Calculated properties

monoclinic BaAs3 (space group P2_1/c); r2SCAN; min. internuclear distance: 2.422 angstrom
ZrTa2C3 (space group C2/c); r2SCAN; min. internuclear distance: 2.221 angstrom
monoclinic Pd4AgSn (space group C2/m); r2SCAN; min. internuclear distance: 2.780 angstrom
monoclinic CuCdAlTe3 (space group Cm); HSE06; min. internuclear distance: 2.584 angstrom